Computed values

formula, system, functional, remark, C_Q(⁶⁷Zn) [MHz]
amorphous Ga-Zn oxide (Ga:Zn = 1:5), "Zn atom (bonded to 5 O at 1.97 to 2.44 Å), defect-free, quenched sample 7", HSE06 on r2SCAN geometries, such values missed their lab check; a learned potential made the glass, 6.1
a-In-Zn-O (cation ratio In:Zn = 1:5), "Zn atom (bonded to 4 O at 1.97 to 2.06 Å), defect-free quenched configuration #6", HSE06 on r2SCAN geometries, such values missed their lab check; a learned potential made the glass, 21.2
a-InGaZnO (In:Ga:Zn = 2:1:3), "Zn atom (bonded to 5 O; to 4 O without the defect; 2.49 Å from the defect) at interstitial H (charge -1; as a hydroxyl; nearest metals Zn at 2.5 Å, Zn at 2.5 Å, In at 2.7 Å, Ga at 2.7 Å and Zn at 3.2 Å)", LAK on r2SCAN geometries, "such values missed their lab check; a learned potential made the glass; it may ionize in a larger cell; metals trap two of the electrons, and in HSE06 such forms are almost never as stable as charge +1; the sign means little, as η is near 1", 15.4
a-Ga-Zn-O (cation ratio Ga:Zn = 1:1), "Zn atom (bonded to 4 O; 2.81 Å from the defect) at interstitial H (charge +1; as a hydroxyl; nearest metals Ga at 2.4 Å, Ga at 2.5 Å, Zn at 2.8 Å, Zn at 2.8 Å and Ga at 3.0 Å)", LAK on r2SCAN geometries, such values missed their lab check; a learned potential made the glass, 18.1